Simulation summary

Q: What does DFT-r2SCAN give for the 99Ru Mössbauer resonance in Ba6Ca2Ru3TaO18 (space group P3m1, no. 156)?
A: The mean IS (vs. metallic Ru) is 0.09 mm/s.

Q: What does DFT-HSE06 give for RbPbAs (space group P3m1, no. 156)?
A: The theoretical minimum direct band gap is 0.86 eV, the theoretical SOC-corrected band gap is 0.43 eV and the theoretical minimum vertical band gap in the presence of SOC is 0.49 eV.

Task: estimate the DFT-r2SCAN result for CrGe (chromium monogermanide) (space group P2_13, no. 198).
Answer: mean local plus induced spin moment per Cr atom 2.66 Bohr magnetons

Task: estimate the DFT-r2SCAN result for ScCoRhGa (space group F-43m).
Answer: average QTAIM atomic volume of Sc 9.4 Å3, average QTAIM atomic volume of Co 14.2 Å3, average QTAIM atomic volume of Rh 19.2 Å3 and average QTAIM atomic volume of Ga 13.6 Å3